First-principles data

| Compound | Symmetry | Case | Theory | Ru Mössbauer shift δ (w.r.t. Ru metal) [mm/s] | Ruthenium nuclear quadrupole coupling e²Qq [mm/s] | Principal EFG component V_zz at the Ru site [×10²¹ V/m²] | Quadrupole asymmetry parameter for ruthenium |
|---|---|---|---|---|---|---|---|
| Y8RuIn2 | C2/m, #12 | 99Ru Mössbauer parameters | DFT-r2SCAN | 0.13 | -0.90 | -11.6 | 0.47 |
| VNi4Ru | Cmcm, #63 | 99Ru Mössbauer parameters | DFT-r2SCAN | 0.03 | 0.30 | 3.82 | 0.19 |
| Co8RuSe8 | Fm-3m, #225 | 99Ru Mössbauer parameters | DFT-r2SCAN | -0.67 | -0.08 | -1.05 | 0.00 |
| HfTaRu2 | P4/mmm | 99Ru Mössbauer spectrum | DFT-r2SCAN | -0.06 | 0.06 | 0.75 | 0.00 |
| Ta5W4Ru | P4/mmm, #123 | 99Ru Mössbauer parameters | DFT-r2SCAN | -0.05 | -0.51 | -6.52 | 0.00 |
| RuOF2 | Immm, #71 | 99Ru Mössbauer parameters | r2SCAN+rVV10 | -0.38 | -0.85 | -10.9 | 0.20 |
| TiMnRu2 | P4/mmm, #123 | 99Ru Mössbauer parameters | DFT-r2SCAN | -0.05 | -0.21 | -2.77 | 0.28 |
| Nb7Ru6B8 | P6/m, #175 | 99Ru Mössbauer parameters | DFT-r2SCAN | -0.14 | 0.57 | 7.39 | 0.92 |
| HfFeRuSn | F-43m | 99Ru Mössbauer spectrum | DFT-r2SCAN | -0.41 | 0.01 | 0.108 | 0.00 |
| NiRuSbO6 | P-31c, #163 | 99Ru Mössbauer parameters | DFT-r2SCAN | 0.04 | 0.16 | 2.11 | 0.21 |
| YRuRhB2 | I-4m2, #119 | 99Ru Mössbauer parameters | DFT-r2SCAN | -0.10 | 0.90 | 11.7 | 0.00 |
| RuRh2Pt | R-3m, #166 | 99Ru Mössbauer parameters | DFT-r2SCAN | 0.00 | 0.12 | 1.53 | 0.00 |
| ScRu4Sn3 | I4/mmm, #139 | 99Ru Mössbauer parameters | DFT-r2SCAN | -0.68 | 0.07 | 0.90 | 0.07 |
| KNa3RuO5 | C2/m | 99Ru Mössbauer spectrum | DFT-r2SCAN | 0.37 | -2.25 | -29.1 | 0.06 |
| K2RuO3(OH)2 | P212121, #19 | 99Ru Mössbauer parameters | DFT-r2SCAN | 0.36 | -0.80 | -10.4 | 0.52 |
| NbRuPd | C2/m | 99Ru Mössbauer spectrum | DFT-r2SCAN | -0.06 | 0.69 | 8.89 | 0.05 |
| BaRu2O8 | C2/m, #12 | 99Ru Mössbauer parameters | DFT-r2SCAN | 0.75 | -0.53 | -6.78 | 0.56 |